r²SCAN+D3(BJ) gives C2H2N4O12 (P21/c) a theoretical smallest direct gap of 4.525 eV.